Calculated properties

- SrAcH5 (#109), element: H, temperature: 600, vacancies: 2: PET-MAD, by classical dynamics log10 of H's tracer diffusion coefficient (or its upper limit) at 600 K with 2% of its sites empty, in dynamics under a universal potential -5.29 cm²/s, log10 of H's ionic conductivity (or its upper limit) at 600 K with 2% of its sites empty, in dynamics under a universal potential 0.00 S/cm, activation energy of H's diffusion with 2% of its sites empty, in dynamics under a universal potential 0.29 eV